Simulation summary

CuSnAs2 (space group Pmn21) was studied in r2SCAN meta-GGA, where its principal EFG component Vzz at the Cu site equals 1.10 ×10²¹ V/m², its (Vxx − Vyy)/Vzz at the Cu site equals 0.80, its magnitude of the Cu quadrupole coupling constant equals 5.83 MHz, its Cu NQR frequency ν_NQR (highest line) equals 3.21 MHz, its principal EFG component Vzz at the Sn site equals -7.73 ×10²¹ V/m² and its (Vxx − Vyy)/Vzz at the Sn site equals 0.26. C12H40As2Mn3N8S8 (space group P-1) was studied in r2SCAN+rVV10, where its n(S 3p) per atom summed over filled states equals 4.7 and its occupied S 3p band centre relative to the VBM equals -2.83 eV. Ba4Mg3Al (space group P4/mmm) was studied in r2SCAN meta-GGA, where its optical reflectivity R at 450 nm equals 55 %, its optical reflectivity R at 550 nm equals 57 %, its optical reflectivity R at 633 nm equals 51 % and its optical reflectivity R at 650 nm equals 50 %. Within r2SCAN meta-GGA, Ni5Cu4 (space group I4/mmm) is found to have a Curie temperature TC of 217 K, a T_MFA of 327 K, a TCW of 327 K and a width of the magnon spectrum of 585 meV. AcGa(PO4)2 (space group P-3) was studied in r2SCAN meta-GGA, where its density of states effective mass for electrons equals 0.45 m0, its effective density of states at the conduction band edge at 300 K equals 7.6e+18 per cm³, its ΔE to next CB equals 1.71 eV, its hole effective mass equals 2.1 m0, its effective hole mass for density of states calculations equals 3.8 m0 and its effective DOS Nv (T = 300 K) equals 1.8e+20 per cm³. Within r2SCAN meta-GGA, Sr2MnPt3Sb4 (space group P-4m2) is found to have a magnetic moment per atom of 0.41 Bohr magnetons per atom. Within r2SCAN meta-GGA, La2Al3Ge (space group R-3m) is found to have an E_form of -0.56 eV atom⁻¹. Within r2SCAN+rVV10, C10H12Ag2N2O6S8 (space group P21/c) is found to have a CBM effective mass of 3.00 m0. CsKWS4 (space group P21/m) was studied in r2SCAN+rVV10, where its magnitude of the K quadrupole coupling constant equals 1.91 MHz, its K NQR frequency ν_NQR (highest line) equals 1.09 MHz, its principal EFG component Vzz at the W site equals -2.46 ×10²¹ V/m² and its (Vxx − Vyy)/Vzz at the W site equals 0.51. La4CoPt (space group C2/c) was studied in r2SCAN meta-GGA, where its unscreened plasma energy of the conduction electrons equals 1.95 eV, its smallest eigenvalue of the unscreened plasma frequency tensor equals 1.74 eV, its position of the lowest plasmon resonance equals 10.88 eV, its solar absorptivity of the opaque material equals 45 %, its T_lum (film thickness 10 nm) equals 27 % and its hyperbolic spectral bandwidth Δ(ħω) equals 0.00 eV. Er2Ru3Si5 (space group Ibam) was studied in r2SCAN meta-GGA, where its ⟨ε2^inter⟩ (800–2500 nm) equals 23. CsLiPuSe3 (space group Cmcm) was studied in r2SCAN+rVV10 shifted to the HSE06 gap, where its computed offset of the absorption onset above the band gap equals 0.55 eV, its photon energy hν at the 10 per micron onset of direct absorption equals 1.70 eV, its absorption coefficient at 589 nm from direct transitions equals 23 per μm and its limiting efficiency of a 0.5-micrometre-thick solar cell based on the direct absorption spectrum equals 17.8 %.